- 4H-silicon carbide, O interstitial defect adjacent to a F interstitial defect, 4H polytype, charge 0, spin 1/2, about Cs symmetry, nucleus: C with 4 Si at 1.89 to 1.91 Å, 2.79 Å from the atom with the most spin: HSE06 hybrid DFT (remark: this charge is never the stable one) isotropic ¹³C hyperfine coupling a 62.9 MHz, axial ¹³C hyperfine coupling b (A∥ = a + 2b) 8.47 MHz, net spin on the atom (in its Voronoi cell) 0.088 electrons, net s spin on the atom (in its PAW sphere) 0.010 electrons, net p spin on the atom (in its PAW sphere) 0.046 electrons